With GGA-PBEsol, we obtain for a (100)-oriented surface of Pt-Cu-Zn compound Pt$_2$CuZn (I4/mmm) (film 9.9 angstroms in thickness) a near-Fermi-level density of states (DOS, window half-width ≈ 0.2 eV) of 0.353 states/eV per atom.
Calculations on a (110)-oriented surface of V-Mo compound V$_9$Mo$_2$ (C2/m) (film 11.9 angstroms in thickness) with r²SCAN+SOC yield a near-Fermi-level density of states (DOS, window half-width ≈ 0.2 eV) of 1.281 states/eV per atom.
With GGA-PBEsol, we obtain for a (100)-oriented surface of Mn-Fe-Ni compound MnFe$_2$Ni (I4/mmm) (film 3.5 angstroms in thickness) a near-Fermi-level density of states (DOS, window half-width ≈ 0.2 eV) of 1.064 states/eV per atom, a spin polarisation in the vicinity of the Fermi level of -65.75 % and a maximum local spin moment of 3.755 μ_B.
With HSE03, we obtain for a 2D slab of hafnium tantalum selenide (HfTaSe) (P4/nmm) (layer count 1) (remark: doubtful) a near-Fermi-level density of states (DOS, window half-width ≈ 0.2 eV) of 0.540 states/eV per atom.